V6Si5 (110) [Ibam]/Zr (0001) [P6_3/mmc] interface by r2SCAN+rVV10 => work of separation 4.06 J/m², shortest distance across 2.56 Å, contact potential 0.623 eV
Fm-3m Pd(111) on C2/c CaGa4O7(100) by r2SCAN+rVV10 (remark: this method failed a lab check: work of separation) => work of separation 1.80 J/m²